DFT results

Q: What does r2SCAN give for Na3Y(PO4)2 (C2/m)?
A: The avg. Bader charge (Na) is 0.89 e, the avg. Bader charge (Y) is 2.34 e, the avg. Bader charge (P) is 3.87 e and the avg. Bader charge (O) is -1.59 e.

Task: estimate the r2SCAN result for UPd2Al3 (P6/mmm).
Answer: interband part of Im ε(ω) at a photon energy of 0.5 eV 42, interband part of Im ε(ω) at a photon energy of 0.75 eV 38, interband part of Im ε(ω) at a photon energy of 1 eV 46, interband part of Im ε(ω) at a photon energy of 1.25 eV 39, interband part of Im ε(ω) at a photon energy of 1.5 eV 25 and interband part of Im ε(ω) at a photon energy of 2 eV 16

Q: What does r2SCAN+rVV10 give for Ba2C2At (C2/c)?
A: The avg. Bader charge (Ba) is 1.34 e, the avg. Bader charge (C) is -0.93 e and the avg. Bader charge (At) is -0.82 e.

Task: estimate the r2SCAN result for SrInGe (C2/m).
Answer: density of states at the Fermi level 0.19 per eV per atom

Task: estimate the r2SCAN result for arsenopyrite-type rhodium diphosphide.
Answer: elastic stiffness constant C44 106 GPa, elastic stiffness constant C55 97.5 GPa, elastic stiffness constant C66 123 GPa, elastic stiffness constant C15 18.0 GPa, elastic stiffness constant C25 -17.6 GPa and elastic stiffness constant C35 -43.2 GPa

Task: estimate the r2SCAN+U result for CsRb2UF8 (I-4m2).
Answer: formation energy -3.45 eV atom⁻¹

Q: What does r2SCAN give for Cs2NaNbF6 (Fm-3m)?
A: The avg. Bader charge (Cs) is 0.91 e, the avg. Bader charge (Na) is 0.91 e, the avg. Bader charge (Nb) is 2.19 e and the avg. Bader charge (F) is -0.82 e.

Task: estimate the r2SCAN result for Y3Pt4Si4 (Immm).
Answer: ħω_p (intraband, unscreened) 3.02 eV, minimum principal-axis bare plasma energy ħω_p,min 2.22 eV, lowest volume plasmon energy E_p 17.59 eV, solar energy absorption of an opaque layer 54 %, visible light transmission (VLT) through a 10 nm film 24 % and spectral width of the indefinite-permittivity range 0.00 eV

Q: What does r2SCAN give for BaAg2ZnGa (Imm2)?
A: The bulk resistivity times mean free path along the axis where the product is largest is 28.5 ×10⁻¹⁶ Ω m².

Task: estimate the r2SCAN result for In5SnBi (P4/mmm).
Answer: In 5s PDOS at E_F (states/eV/In atom) 0.14, In 5p PDOS at E_F (states/eV/In atom) 0.26, Sn 5s PDOS at E_F (states/eV/Sn atom) 0.064, Sn 5p PDOS at E_F (states/eV/Sn atom) 0.52, Bi 6s PDOS at E_F (states/eV/Bi atom) 0.039 and Bi 6p PDOS at E_F (states/eV/Bi atom) 0.55

Q: What does r2SCAN give for BaNi9P5 (P63/mmc)?
A: The shear modulus G is 77.7 GPa, the Young modulus is 202 GPa, the Poisson ratio (ν) is 0.30, the crystal density is 6.96 g/cm^3, the bulk modulus is 170 GPa and the elastic anisotropy (universal index) is 0.09.

Task: estimate the r2SCAN+rVV10 result for In2S3 (Imm2).
Answer: In 5s orbital occupancy per atom 0.9, occupied In 5s band center relative to the valence band maximum -6.57 eV, In 5p orbital occupancy per atom 1.5, S 3p orbital occupancy per atom 4.6 and occupied S 3p band center relative to the valence band maximum -2.62 eV

Task: estimate the r2SCAN result for YPd2Al (P63/mmc).
Answer: Y 4d PDOS at E_F (states/eV/Y atom) 0.68, Pd 4d PDOS at E_F (states/eV/Pd atom) 0.15 and Al 3p PDOS at E_F (states/eV/Al atom) 0.75

Task: estimate the r2SCAN result for Cr2TeSe2 (Immm).
Answer: EFG V_zz (Se) 3.65 ×10²¹ V/m² and η of the EFG at Se 0.73

Q: What does r2SCAN give for CuAgAuGa (F-43m)?
A: The Cu 3d PDOS at E_F (states/eV/Cu atom) is 0.099, the Ag 4d PDOS at E_F (states/eV/Ag atom) is 0.057, the Au 5d PDOS at E_F (states/eV/Au atom) is 0.092, the Ga 4s PDOS at E_F (states/eV/Ga atom) is 0.12 and the Ga 4p PDOS at E_F (states/eV/Ga atom) is 0.41.

Q: What does r2SCAN+rVV10 give for C26H24MnN6O2S2 (P-1)?
A: The EFG V_zz (Mn) is 7.95 ×10²¹ V/m², the η of the EFG at Mn is 0.22, the Mn quadrupolar coupling magnitude is 63.4 MHz, the position of the highest-frequency peak in the manganese NQR spectrum is 18.8 MHz, the EFG V_zz (O) is -18.2 ×10²¹ V/m² and the η of the EFG at O is 0.29.